DFT results

| Compound | Space group | System | Functional | Remark | Result | observed |
|---|---|---|---|---|---|---|
| SnGeSi$_{4}$ | P3m1, #156 | - | RPBE | - | volume 23.9 Å³ per atom | - |
| Ga$_{2}$S$_{2}$Te | I4/mmm, #139 | on the lattice of In2S2Te | PBE+D3 | - | density of states within about 0.2 eV of the Fermi level 0.837 states/eV per atom | - |
| Zn4S2SeTe | Pmm2 | - | DFT (PBEsol) | doubtful | hole mass (harmonic mean over directions) 0.269 m_e | - |
| CoPt$_{2}$Ni$_{3}$ | Cm, #8 | - | EAM (force field) | - | bulk modulus 200 GPa | - |
| CsYHf$_{2}$O$_{6}$ | P4/mmm, #123 | - | PET-OMat-S (machine-learned potential) | - | elastic constant C44 59.51 GPa; Poisson's ratio (Hill average) 0.278; longitudinal speed of sound in a polycrystal 5.855 km/s; transverse speed of sound in a polycrystal 3.246 km/s; elastic Debye temperature 445.3 K | - |
| Sn2CGe | P63mc | -1% biaxial strain in the (0001) plane | DFT (PBEsol) | - | calculated band gap 0.00 eV | - |
| NiAs-type nickel(II) telluride | P6$_{3}$/mmc, #194 | +0.5% biaxial strain in the (0001) plane | DFT (PBEsol) | - | strain normal to the (0001) plane -0.452 % | - |
| Ba$_{3}$ZrTi$_{2}$O$_{9}$ | Cmmm, #65 | - | LAK | - | calculated band gap 2.55 eV | - |
| Li$_{2}$HfMoO$_{6}$ | R3, #146 | - | PET-OMat-S (machine-learned potential) | - | shear modulus (Hill average) 72.68 GPa; Young's modulus (Hill average) 179.6 GPa; elastic constant C11 198.6 GPa; elastic constant C12 45.57 GPa; elastic constant C13 77.73 GPa; elastic constant C33 229.7 GPa | - |
| β-NaFeO2-type zinc germanium nitride | - | -2.4% biaxial strain in the (010) plane | DFT (PBE) | - | longest distance from N to its first shell of neighbours 2.058 Å; strain normal to the (010) plane 1.776 % | - |
| Fe$_{2}$CoAl | P4/mmm, #123 | - | revTPSS | - | magnetic moment 1.51 μB per atom | - |
| Tl$_{2}$Ga$_{2}$Se$_{3}$Te | P3m1, #156 | - | PBE+D3(BJ) | - | density 6.621 g/cm³; mean distance to the nearest neighbour 2.641 Å; lattice constant a 4.040 Å; lattice constant c 16.19 Å; mean distance from the Tl site to its 4 nearest neighbours 2.704 Å | - |
| ordered GaAs$_{0.8}$Sb$_{0.2}$ | R3m, #160 | -2% biaxial strain in the (10-10) plane | vdW-DF-C09 | - | energy relative to the unstrained cell 7.814 meV/atom; mean in-plane stress, positive in tension -2.645 GPa | - |
| ordered Sn$_{0.25}$Si$_{1.75}$C | P3m1, #156 | - | rev-vdW-DF2 | - | lattice constant a 3.144 Å; lattice constant c 19.68 Å; density 3.582 g/cm³; mean distance to the nearest neighbour 1.998 Å | - |
| NbSiC$_{2}$ | P3m1, #156 | - | DFT (PBEsol) | - | volume 12.1 Å³ per atom | - |
| ordered Zn$_{0.25}$Hg$_{0.75}$Te | P$\bar{4}$3m, #215 | - | Stillinger-Weber (force field) | - | volume 32.3 Å³ per atom | - |
| NiCoO$_{2}$ | R$\bar{3}$m, #166 | - | DFT (PBE) | doubtful: it includes the strain energy of another functional's geometry | formation energy -0.84 eV per atom | - |
| ordered Pd$_{2}$Ge$_{0.5}$Si$_{0.5}$ | P$\bar{6}$m2, #187 | at 6 GPa | SCAN | - | calculated band gap 0.00 eV | - |
| NiMo3 | R-3m | - | PET-OMat-S (machine-learned potential) | - | volume 14.7 Å³ per atom | - |
| Mo6PtAl | P-4m2 | -1.5% uniaxial strain along [100] | SevenNet-0 (machine-learned potential) | - | energy relative to the unstrained cell 4.519 meV/atom; uniaxial stress, positive in tension -5.987 GPa | - |
| Ge$_{2}$Sb$_{2}$Se$_{5}$ | Cm, #8 | +1.6% biaxial strain in the (010) plane, other dimensions held | optB88-vdW | - | energy relative to the unstrained cell 3.059 meV/atom; mean in-plane stress, positive in tension 1.013 GPa | - |
| zincblende indium(III) phosphide | F$\bar{4}$3m, #216 | +0.8% uniaxial strain along [001] | DFT (PBEsol) | - | calculated band gap 0.53 eV | unstrained InP (F-43m): band gap 1.35 eV (300 K) |
| In$_{2}$AlAs$_{2}$Sb | Imm2, #44 | -1.2% uniaxial strain along [001] | r2SCAN meta-GGA | - | volume 28.6 Å³ per atom | - |
| Hf$_{8}$C$_{5}$ | R$\bar{3}$m, #166 | on the lattice of Ti8C5 | AM05 | - | density of states within about 0.4 eV of the Fermi level 0.365 states/eV per atom | - |